Computed values

[PBEsol on rescaled r²SCAN geometries] hexagonal hafnium diboride (HfB2) (No. 191), V_Hf–O complex (remark: not checked against measurements): log10 of the vacancies per host atom needed to trap half of the O (100 °C) = -27.3, log10 of the vacancies per host atom needed to trap half of the O (400 °C) = -15.7, log10 of the vacancies per host atom needed to trap half of the O (800 °C) = -10.4
[r2SCAN meta-GGA] hexagonal vanadium aluminum carbide (V2AlC) (No. 194), oxygen trapped by the vanadium vacancy (remark: not checked against measurements): log10 of the vacancies per host atom needed to trap half of the O (100 °C) = -6.0, log10 of the vacancies per host atom needed to trap half of the O (400 °C) = -3.6, log10 of the vacancies per host atom needed to trap half of the O (800 °C) = -2.5